Simulation summary

GW (G₀W₀@r²SCAN) gives rhombohedral MgBe₄SSe₄ (R3m, No. 160) a calculated band gap of 3.44 eV. PBE0 gives trigonal MgPbSnTe₃ (P3m1, No. 156) a calculated band gap of 1.00 eV. DFT (LDA) gives orthorhombic AuC₆F₅ (Cmcm, No. 63) a calculated band gap of 1.71 eV. hybrid DFT (HSE06) gives tetragonal CaLaSeS (P4mm, No. 99) a calculated band gap of 0.00 eV. DFT (PBEsol) predicts that cubic Co₂AlSi (Fm3̄m, No. 225) (non-spin-polarized) has a calculated band gap of 0.00 eV. hybrid DFT (HSE06) predicts that hexagonal In₂PbC (P6₃/mmc, No. 194) has a calculated band gap of 0.00 eV. hybrid DFT (HSE06) gives wurtzite-stannite copper zinc tin sulfide a calculated band gap of 1.39 eV. DD-r²SCANH gives monoclinic C₆H₄BCl₃N₂Se (C2/m, No. 12) a calculated band gap of 3.62 eV. DFT (r2SCAN) gives tetragonal Co₅CuAl₄ (P4/mmm, No. 123) (P = 10 GPa) a calculated band gap of 0.00 eV. DFT (r2SCAN) predicts that InScZnO4 (R3m) (+2% biaxial strain in the (0001) plane) has a calculated band gap of 2.24 eV. SCAN gives HfRu4Ge3 (Pmmm) a calculated band gap of 0.00 eV. DFT (r2SCAN) predicts that tetragonal KNaSe (P4/nmm, No. 129) has a calculated band gap of 2.69 eV. PBEsol+DMFT predicts that MnCo4Al5 (P4/mmm) (on the lattice of MnCo4Ga5) has a calculated band gap of 0.00 eV. DFT (r2SCAN) predicts that monoclinic Hf₄Pt₂In₅ (P2/m, No. 10) has a calculated band gap of 0.00 eV. DFT (PBEsol) gives Cd5MgSe4Te2 (P3m1) (+1.6% uniaxial strain along [11-20]) (remark: doubtful: the gap is so narrow that the bands may be crossed or inverted) a calculated band gap of 0.13 eV. DFT (LDA) predicts that Mn2B2Ga (Cmmm) has a calculated band gap of 0.00 eV. mBEEF gives tetragonal ScAg₂O₄ (I4₁/a, No. 88) (biaxial ε∥ = +2%, (001) plane) a calculated band gap of 0.00 eV. HSEsol gives tetragonal FePd₇ (I4/mmm, No. 139) a calculated band gap of 0.00 eV. hybrid DFT (HSE06) predicts that tetragonal CrPt₂Cd (P4/mmm, No. 123) ([110] axis strained by +2.4%, remaining dimensions unchanged) has a calculated band gap of 0.00 eV. DFT (r2SCAN) predicts that monoclinic BaScAgSe₃ (P2₁/m, No. 11) (+1.6% biaxial strain parallel to (001), zero out-of-plane strain) has a calculated band gap of 0.99 eV. vdW-DF-cx gives tetragonal WRh₂Al (P4/mmm, No. 123) (biaxial ε∥ = -2%, (100) plane) a calculated band gap of 0.00 eV. PBEsol+DMFT predicts that tetragonal Mn₈Cr (I4/mmm, No. 139) has a calculated band gap of 0.00 eV. r²SCAN-L gives triclinic Li₂HgGeS₃Se (P1, No. 1) (P1 ordered phase, 50% dissimilar pairs) a calculated band gap of 1.59 eV. DFT (PBEsol) gives AlGaTa2O8 (Cm) (remark: doubtful: two programs disagree under PBEsol) a calculated band gap of 4.14 eV.